Calculated properties

r2SCAN-L predicts that trigonal SnGe (space group P3m1, #156) (at 4.5 GPa) has a volume of 27.1 Å³ per atom.
r²SCAN predicts that monoclinic CsAuO2 (space group C2/m, #12) (remark: doubtful: two programs disagree under PBEsol) has an extinction coefficient at 193 nm of 0.936.
PBEsol gives tetragonal TiPdAu (space group I4mm, #107) (-1.5% biaxial strain in the (110) plane) (remark: without LO-TO splitting) a highest zone-center phonon frequency of 232 cm⁻¹.
r²SCAN gives rhombohedral PdSnSe2 (space group R-3m, #166) a resistivity times mean free path, ρλ (in the basal plane) of 10.22 10⁻¹⁶ Ω m² and a resistivity times mean free path, ρλ (along c) of 9.479 10⁻¹⁶ Ω m².
HSE06 gives cubic BaTaO3 (space group Pm-3m, #221) a density of states within about 0.2 eV of the Fermi level of 0.192 states/eV per atom.
PBEsol gives Na2PbCdCl6 (space group R3) (+1% uniaxial strain along [1-100]) a volume of 26.3 Å³ per atom.
r²SCAN predicts that hexagonal NbCu2Al (space group P63/mmc, #194) (remark: doubtful) has a resistivity at 300 K of 32.9 μΩ cm.
PBEsol gives MoRh2Al (space group P4/mmm) an elastic constant C13 of 187.0 GPa, an elastic constant C33 of 365.3 GPa, an elastic constant C44 of 174.2 GPa, a Poisson's ratio (Hill average) of 0.261, a longitudinal speed of sound in a polycrystal of 6.673 km/s and a transverse speed of sound in a polycrystal of 3.794 km/s.
HSE06 predicts that TiGeSi2O8 (space group Immm) (+1.6% biaxial strain in the (001) plane) has a theoretical smallest direct gap of 3.480 eV.
PBEsol gives Ti2N2O (space group Cmc21) a bulk modulus of 103 GPa.
MACE-MPA-0 (machine-learned potential) predicts that tetragonal ScAl4As5 (space group I-4, #82) has a bulk modulus of 71 GPa.
HSE06 gives NaLuSe2 (space group R-3m) a theoretical band gap of 2.78 eV.